Ca2SnBi (P4/mmm) by r²SCAN+rVV10 -> calcium 3d density of states at the Fermi energy per eV per calcium atom 0.20, tin 5s density of states at the Fermi energy per eV per tin atom 0.035, tin 5p density of states at the Fermi energy per eV per tin atom 0.66, bismuth 6s density of states at the Fermi energy per eV per bismuth atom 0.032, bismuth 6p density of states at the Fermi energy per eV per bismuth atom 0.29
GaTe (C2/m) by r²SCAN+rVV10 -> Pugh's ratio B/G 2.17, longitudinal sound velocity 2.45 km s⁻¹, transverse acoustic velocity 1.31 km s⁻¹, average sound speed v$_{avg}$ 1.46 km s⁻¹, Debye temperature T$_D$ 136 K, minimum lattice thermal conductivity κ$_{min}$ 0.28 W/mK [lab value: GaTe (monoclinic, C2/m): Debye temperature = 158 K]
orthorhombic Y$_2$CoGa (Amm2) by r2SCAN -> Y 4d electron count per atom (filled states) 2.1, normalized first moment of the occupied Y 4d projected density of states about E$_F$ -1.59 eV, Co 3d electron count per atom (filled states) 7.8, normalized first moment of the occupied Co 3d projected density of states about E$_F$ -1.96 eV, Ga 4s electron count per atom (filled states) 1.2, normalized first moment of the occupied Ga 4s projected density of states about E$_F$ -6.50 eV
sphene (calcium titanium silicate) (C2/c) by r2SCAN -> electron effective mass at 4° from the c axis 0.77 mₑ, m$_e$* at 4° from the (100) plane normal 8.1 mₑ, conduction-band effective mass along b 8.6 mₑ
orthorhombic RbB$_3$H$_8$ (Cmcm) by r2SCAN -> E$_{hull}$ 49 meV atom⁻¹, cohesion energy 3.44 eV atom⁻¹, crystal density 1.68 g/cc
monoclinic K$_3$Ce$_2$PaSe$_6$ (C2/m) by r²SCAN+rVV10 -> theoretical E$_{gap}$ with SO coupling 0.00 eV
monoclinic Fe$_2$NbTe$_3$ (P2$_1$/m) by r²SCAN+rVV10 -> on-site magnetic moment m_Nb -0.54 μ_B
orthorhombic Rb$_3$Cd$_2$Br$_3$Cl$_4$ (Immm) by r²SCAN+rVV10 -> V$_{zz}$ at the Cd nucleus -2.20 ×10²¹ V/m², Cd-site field-gradient asymmetry parameter 0.86